Simulation summary

[r2SCAN+U] Br7In3Np (#8): average In Bader charge = 0.76 e, average Np Bader charge = 2.16 e, average Br Bader charge = -0.64 e